Calculated properties

[r²SCAN] LiCuBe4 in F-43m: B0 = 105 GPa
[PBEsol] Ta2Nb2Re3 in I4/mmm: B0 = 279 GPa
[r2SCAN+U] BeCoCr4O8 in F-43m: B0 = 200 GPa
[r2SCAN+rVV10] BaBe8As2P4 in Immm: B0 = 84 GPa
[r²SCAN] Sc3Os3Ge2Si in P-62m: B0 = 185 GPa
[r²SCAN] CrFeNi2B4 in Pmm2: B0 = 269 GPa
[r²SCAN] Ti3BeB5 in P-62m: B0 = 233 GPa
[r²SCAN] CsVN2 in C2/c: B0 = 34 GPa
[r2SCAN+rVV10] Sn8Si4TeSe5S10 in P1: B0 = 23 GPa
[r²SCAN] Zr3Nb2Ge3 in P63/mcm: B0 = 148 GPa
[PBEsol] Hf2IrAl3 in P6_3/mmc: B0 = 161 GPa
[r²SCAN] LiNbTeSe in P6_3mc: B0 = 59 GPa